{"formula": "BaAu5Ga2", "sg": "Immm", "xc": "DFT-r2SCAN", "states at Fermi level with spin-orbit coupling [per eV per atom]": 0.37}
{"formula": "AgAu6Sn2", "sg": "C2/m", "xc": "DFT-r2SCAN", "states at Fermi level with spin-orbit coupling [per eV per atom]": 0.33}
{"formula": "NbWPd", "sg": "P4/nmm", "xc": "DFT-r2SCAN", "states at Fermi level with spin-orbit coupling [per eV per atom]": 0.50}
{"formula": "MgPtCu2", "sg": "I-4m2", "xc": "DFT-r2SCAN", "states at Fermi level with spin-orbit coupling [per eV per atom]": 0.25, "cohesive energy with spin-orbit coupling [eV/atom]": 4.01}
{"formula": "Rh2SnS3", "sg": "P-3m1", "xc": "DFT-r2SCAN", "states at Fermi level with spin-orbit coupling [per eV per atom]": 0.15}
{"formula": "TaVRuGa", "sg": "F-43m", "xc": "DFT-r2SCAN", "states at Fermi level with spin-orbit coupling [per eV per atom]": 0.11}
{"formula": "Ca2CoSn2", "sg": "C2/m", "xc": "DFT-r2SCAN", "states at Fermi level with spin-orbit coupling [per eV per atom]": 0.45}
{"formula": "PdPt2Au8", "sg": "C2/m", "xc": "DFT-r2SCAN", "states at Fermi level with spin-orbit coupling [per eV per atom]": 0.32}
{"formula": "Eu2YbTaO6", "sg": "C2/m", "xc": "DFT-r2SCAN", "states at Fermi level with spin-orbit coupling [per eV per atom]": 1.45}
{"formula": "Pt2CdGe", "sg": "Pmmn", "xc": "DFT-r2SCAN", "states at Fermi level with spin-orbit coupling [per eV per atom]": 0.29}
{"formula": "WPd4", "sg": "I4/m", "xc": "DFT-r2SCAN", "states at Fermi level with spin-orbit coupling [per eV per atom]": 0.77}
{"formula": "SrAu2Zn", "sg": "R-3m", "xc": "DFT-r2SCAN", "states at Fermi level with spin-orbit coupling [per eV per atom]": 0.39}
{"formula": "Y2Au4Al", "sg": "R-3m", "xc": "DFT-r2SCAN", "states at Fermi level with spin-orbit coupling [per eV per atom]": 0.43}
{"formula": "Nb3WMn4", "sg": "Pmmm", "xc": "DFT-r2SCAN", "states at Fermi level with spin-orbit coupling [per eV per atom]": 0.39, "cohesive energy with spin-orbit coupling [eV/atom]": 4.86}
{"formula": "LaScAu4In2", "sg": "R-3m", "xc": "DFT-r2SCAN", "states at Fermi level with spin-orbit coupling [per eV per atom]": 0.50}
{"formula": "Nb2W8Mo", "sg": "C2/m", "xc": "DFT-r2SCAN", "states at Fermi level with spin-orbit coupling [per eV per atom]": 0.37}